DFT results

At the SevenNet-l3i5 (machine-learned potential) level, CuAuSn [#139] ((001)-plane biaxial strain: +3%) shows an energy relative to the unstrained cell of 8.418 meV/atom and a mean in-plane stress, positive in tension of 2.254 GPa.

According to EAM (force field), TiW₂Mo₄Al [#160] (+2% axial strain in the [0001] direction) has an energy relative to the unstrained cell of 4.894 meV/atom and a uniaxial stress, positive in tension of 4.760 GPa.